DFT results

We ran r²SCAN on Sc3CoNi8 (space group R3m) and found that its ρ × λ (worst axis) is 17.6 ×10⁻¹⁶ Ω m² and its spin polarization P of the electric current is 5 %. We ran r²SCAN on La2PdAl3 (space group P63/mmc) and found that its ρ × λ (worst axis) is 23.8 ×10⁻¹⁶ Ω m². We ran r²SCAN on ScTi2GaN (space group P4/mmm) and found that its ρ × λ (worst axis) is 16.8 ×10⁻¹⁶ Ω m² and its spin polarization P of the electric current is -17 %. When Pd8Ga2P (space group P4/mmm) is calculated with r²SCAN, the ρ × λ (worst axis) is 27.3 ×10⁻¹⁶ Ω m². We ran r²SCAN on BaLaSn3 (space group Cmcm) and found that its ρ × λ (worst axis) is 89.2 ×10⁻¹⁶ Ω m². We ran r²SCAN on CaIr2Ge2 (space group P4/nmm) and found that its ρ × λ (worst axis) is 52.4 ×10⁻¹⁶ Ω m². We ran r2SCAN+rVV10 on Y5BiSb4 (space group R-3m) and found that its ρ × λ (worst axis) is 76.3 ×10⁻¹⁶ Ω m². We ran r²SCAN on AgAs (space group P212121) and found that its ρ × λ (worst axis) is 422 ×10⁻¹⁶ Ω m².